Computed values

We ran MGGAC on TiSn3SSe7 (Pm) (remark: doubtful: so small a gap may close between the k-points) and found that its lowest photon energy hν with α ≥ 10 μm⁻¹ is 1.396 eV, its reflectance at 589 nm is 27.69 %, its n(589 nm) is 3.044, its extinction coefficient k at 589 nm is 0.697, its n(193 nm) is 2.231 and its extinction coefficient k at 193 nm is 2.168.

We ran DSH on ScCl3 (Pmmn) (on the lattice of YCl3) and found that its lowest photon energy hν with α ≥ 10 μm⁻¹ is 6.928 eV, its reflectance at 589 nm is 7.240 %, its n(589 nm) is 1.736, its extinction coefficient k at 589 nm is 0.000, its n(193 nm) is 2.156 and its extinction coefficient k at 193 nm is 0.005.

When LiClF6 (R-3) is calculated with hybrid DFT (HSE06), the lowest photon energy hν with α ≥ 10 μm⁻¹ is 4.439 eV, the reflectance at 589 nm is 7.034 %, the n(589 nm) is 1.722, the extinction coefficient k at 589 nm is 0.000, the n(193 nm) is 1.384 and the extinction coefficient k at 193 nm is 0.000.

We ran HLE17 on orthorhombic CSe (Pnma, orthorhombic) (at 0.5 GPa) and found that its lowest photon energy hν with α ≥ 10 μm⁻¹ is 3.426 eV, its reflectance at 589 nm is 11.92 %, its n(589 nm) is 2.054, its extinction coefficient k at 589 nm is 0.000, its n(193 nm) is 0.451 and its extinction coefficient k at 193 nm is 0.295.

When Ba2MgSeO6 (Fm-3m) is calculated with DFT-PBEsol, the lowest photon energy hν with α ≥ 10 μm⁻¹ is 5.513 eV, the reflectance at 589 nm is 14.72 %, the n(589 nm) is 2.221, the extinction coefficient k at 589 nm is 0.206, the n(193 nm) is 2.452 and the extinction coefficient k at 193 nm is 0.463.

When orthorhombic cadmium titanium oxide (Pnma, orthorhombic) (+1.6% uniaxial strain along [001], other dimensions held) is calculated with DFT (r2SCAN), the lowest photon energy hν with α ≥ 10 μm⁻¹ is 2.968 eV, the reflectance at 589 nm is 21.87 %, the n(589 nm) is 2.757, the extinction coefficient k at 589 nm is 0.000, the n(193 nm) is 1.784 and the extinction coefficient k at 193 nm is 1.171.

We ran TPSSh on cubic Fr2KScCl6 (Fm-3m, cubic) (on the lattice of Fr2KAlCl6) and found that its lowest photon energy hν with α ≥ 10 μm⁻¹ is 5.534 eV, its reflectance at 589 nm is 7.446 %, its n(589 nm) is 1.750, its extinction coefficient k at 589 nm is 0.000, its n(193 nm) is 1.312 and its extinction coefficient k at 193 nm is 0.242.

We ran DFT (r2SCAN) on monoclinic SrBiO3 (P2_1/c, monoclinic) (-1.5% biaxial strain in the (010) plane) and found that its lowest photon energy hν with α ≥ 10 μm⁻¹ is 1.426 eV, its reflectance at 589 nm is 10.49 %, its n(589 nm) is 1.613, its extinction coefficient k at 589 nm is 0.617, its n(193 nm) is 2.191 and its extinction coefficient k at 193 nm is 1.249.

We ran GW (G₀W₀@HSE06) on orthorhombic Li2CdSiSe4 (Pmn2_1, orthorhombic) and found that its lowest photon energy hν with α ≥ 10 μm⁻¹ is 4.592 eV, its reflectance at 589 nm is 14.56 %, its n(589 nm) is 2.234, its extinction coefficient k at 589 nm is 0.000, its n(193 nm) is 2.719 and its extinction coefficient k at 193 nm is 1.224.

We ran DFT (LDA) on rhombohedral Rb2KCu3Bi2 (R-3m, rhombohedral) and found that its lowest photon energy hν with α ≥ 10 μm⁻¹ is 1.579 eV, its reflectance at 589 nm is 44.23 %, its n(589 nm) is 4.007, its extinction coefficient k at 589 nm is 1.915, its n(193 nm) is 0.719 and its extinction coefficient k at 193 nm is 1.305.

When trigonal Rb2NaCoH6 (P-3m1, trigonal) (+3.6% shear strain between [0001] and [1-100]) is calculated with DFT-PBEsol, the lowest photon energy hν with α ≥ 10 μm⁻¹ is 3.803 eV, the reflectance at 589 nm is 11.01 %, the n(589 nm) is 1.992, the extinction coefficient k at 589 nm is 0.051, the n(193 nm) is 1.323 and the extinction coefficient k at 193 nm is 0.633.

As measured, unstrained KNbO3 (Amm2) has a refractive index of 2.33 (at 633 nm). When cubic KNbO3 (potassium niobium oxide) (Pm-3m, cubic) (+1% uniaxial strain along [001]) is calculated with DFT-PBEsol, the lowest photon energy hν with α ≥ 10 μm⁻¹ is 2.388 eV, the reflectance at 589 nm is 24.51 %, the n(589 nm) is 2.961, the extinction coefficient k at 589 nm is 0.035 and the n(193 nm) is 1.731.